Calculated properties

Pt_Ru substitutional defect in amorphous Ru<sub>37</sub>Ta<sub>37</sub>N<sub>26</sub>, sample mean, one value per site / DFT-r2SCAN (remark: not checked against measurements; a learned potential made the glass; only 2 sites gave a value; sites were chosen for an easy hop of the host's atom) / barrier to hop into a neighbouring Ru vacancy: 1.09 eV